Formula; Space group; System; Theory; Remark; Result
Ta3W2C5; I4/mmm, tetragonal; -; DFT (PBE); -; DOS near EF (about ±0.2 eV) 0.346 states/eV per atom
WMoO6; Pmn21; +1% biaxial strain in the (010) plane; rev-vdW-DF2; -; "mh* (harmonic average over directions) 1.904 m_0; E_strained − E_unstrained 2.186 meV per atom; average in-plane stress (tensile positive) 2.817 GPa"
HfGeTi2O8; P422, tetragonal; -; MACE-MPA-0 (machine-learned potential); -; cell volume per atom 10 A^3/atom
SnSiGe2O8; P-1, triclinic; (001) in-plane biaxial strain of +0.5%; SevenNet-0 (machine-learned potential); -; "E_strained − E_unstrained 0.551 meV per atom; average in-plane stress (tensile positive) 1.756 GPa"
Sr2HfNbO6; I4/m, tetragonal; -; SevenNet-0 (machine-learned potential); -; cell volume per atom 14 A^3/atom
Zn2SeTe; Pmmm, orthorhombic; -; revTPSS; doubtful: it includes the strain energy of another functional's geometry; ΔHf -0.2 eV per atom
CSi5; I-4m2, tetragonal; -; PET-MAD-S 1.6 (machine-learned potential); -; ΔHf 0.2 eV per atom
HfSiC2; P6_3mc, hexagonal; -; PET-OMAD-S (machine-learned potential); -; wavenumber of the lowest-lying optical phonon at the Brillouin zone centre (negative if imaginary) 44.47 cm⁻¹
TaIrCo2; P4/mmm, tetragonal; -; DFT (PBE); -; "DOS near EF (about ±0.2 eV) 0.766 states/eV per atom; Fermi velocity averaged over the Fermi surface 3.197 10⁵ m/s"
Ni2GeSi; Pmc2_1, orthorhombic; (010) in-plane biaxial strain of -1%; DFT (r2SCAN); -; DOS near EF (about ±0.2 eV) 0.266 states/eV per atom
MgSnV2O8; Amm2, orthorhombic; -; DFT (r2SCAN); doubtful: it includes the strain energy of another functional's geometry; ΔHf -2.1 eV per atom
ZnHfO3; R3c; -; SevenNet-l3i5 (machine-learned potential); -; wavenumber of the lowest-lying optical phonon at the Brillouin zone centre (negative if imaginary) 44.31 cm⁻¹